{"formula": "triclinic KAlSn5", "sg": "P1", "case": "temperature: 300", "xc": "r2SCAN+rVV10", "lattice thermal conductivity along c at 300 K by the Boltzmann equation in r2SCAN [W/(m K)]": 0.80}
{"formula": "orthorhombic Sc2HfSe4", "sg": "Cmmm", "xc": "DFT-r2SCAN", "ratio of the second-greatest to the greatest of the three principal plasma energies": 0.82, "share of sunlight that a flat surface absorbs [%]": 61, "transmittance of daylight through a film 10 nm thick [%]": 75, "plasmonic quality −ε1/ε2 at 633 nm": 0.00, "reflectance at 633 nm [%]": 10, "contrast of the reflectance between polarisations at 633 nm [points]": 2}
{"formula": "monoclinic Ti3RuO8", "sg": "P2/m", "xc": "r2SCAN+U", "largest atomic moment [μB]": 1.06, "magnetisation [T]": 0.00, "lead of parallel spins over the best other order [meV per magnetic atom]": -94}
{"formula": "rhombohedral YBiAl2O6(11-23) surface", "sg": "R3", "xc": "DFT-r2SCAN", "surface energy [J/m²]": 1.36}
{"formula": "trigonal HfTa9Nb2C6", "sg": "P31m", "xc": "DFT-r2SCAN", "resistivity at 300 K [μΩ cm]": 27.1}
{"formula": "orthorhombic Zn2BeSi3N6", "sg": "Pna2_1", "xc": "MPB, on r2SCAN with the gap of HSE06", "shortest wavelength at which a waveguide's dispersion is anomalous [nm]": 508}
{"formula": "monoclinic Ni5O8", "sg": "C2/m", "xc": "r2SCAN+U", "energy of formation [eV per atom]": -0.87}
{"formula": "tetragonal Na2InBO4", "sg": "I-4", "xc": "DFT-r2SCAN", "shear modulus [GPa]": 33.1, "Young's modulus [GPa]": 88.3}
{"formula": "cubic Tl2O3", "sg": "Ia-3", "case": "spin-paired calculation", "xc": "DFT-r2SCAN", "energy of formation [eV per atom]": -0.78, "observed": "Tl2O3 (Ia-3): formation enthalpy = -98 kcal/mol, or -0.85 eV/atom (298 K)"}
{"formula": "trigonal LaMg2N2", "sg": "P-3m1", "xc": "DFT-r2SCAN", "density [g/cm³]": 5.02, "energy above competing phases [meV/atom]": 149, "cohesive energy [eV/atom]": 4.31, "states at Fermi level [per eV per atom]": 0.26}
{"formula": "Sn3Ge", "sg": "P2/c", "case": "temperature: 300, bands: hse06, doping: 20", "xc": "r2SCAN's bands fitted to HSE06's (with spin-orbit coupling)", "band gap of the bands used, in HSE06 with spin-orbit coupling, negative for an overlap [eV]": 0.27}
{"formula": "ScGe2", "sg": "Cmcm", "case": "(061) surface", "xc": "DFT-r2SCAN", "surface energy [J/m²]": 1.01}
{"formula": "hexagonal AlNb3O6", "sg": "P6_322", "xc": "DFT-r2SCAN", "electronic permittivity by r2SCAN": 8.88}
{"formula": "Zr5N6", "sg": "C2/m", "xc": "DFT-r2SCAN", "contrast of the reflectance between polarisations at 555 nm [points]": 6}
{"formula": "rhombohedral Ba4RuO6", "sg": "R-3c", "xc": "DFT-r2SCAN", "energy of formation [eV per atom]": -2.46}
{"formula": "hexagonal Zr2CN(10-10) surface", "sg": "P6_3/mmc", "xc": "DFT-r2SCAN", "work function [eV]": 3.18}
{"formula": "cubic Mn2TiSi", "sg": "Fm-3m", "xc": "DFT-PBEsol", "phonon-limited resistivity at 300 K along the best direction [μΩ cm]": 22.51}
{"formula": "orthorhombic Ag2ZnSnTe2S2", "sg": "Fmm2", "xc": "HSEsol", "volume [Å³ per atom]": 26.4}
{"formula": "CsRbGa2TaO5(AsO4)", "sg": "Pm", "xc": "DFT-r2SCAN", "energy of formation [eV per atom]": -2.22}
{"formula": "monoclinic Hg2In2Se5", "sg": "C2", "case": "bands: hse06, direction: fastest, kelvin: 300, field: 20, length: 50", "xc": "ensemble Monte Carlo (on r2SCAN's valleys corrected by HSE06)", "mean velocity of electrons over their first 50 nm at 20 kV/cm [10⁷ cm/s]": 1.38, "electron mobility along the field by Monte Carlo [cm²/(V s)]": 1100}
{"formula": "cubic PtSnS", "sg": "P2_13", "xc": "DFT-r2SCAN", "volume [Å³ per atom]": 19.6}
{"formula": "trigonal Ba2Th3N4", "sg": "P-3m1", "xc": "DFT-r2SCAN", "density [g/cm³]": 8.58, "energy above competing phases [meV/atom]": 72, "cohesive energy [eV/atom]": 5.92, "states at Fermi level [per eV per atom]": 0.53}
{"formula": "trigonal NaGa3N3H(01-11) surface", "sg": "P3m1", "xc": "DFT-r2SCAN", "remark": "perhaps lowered by a distortion", "surface energy [J/m²]": 1.57}
{"formula": "hexagonal ordered Ga0.75Al0.25N", "sg": "P6_3mc", "xc": "DFT-r2SCAN", "net moment [μB per atom]": 0.00}